DFT results

At the DFT-PBE level, the monoclinic Au5Li2(110) surface [C2/m, no. 12] (8.0 Å film) shows a work function of 4.52 eV.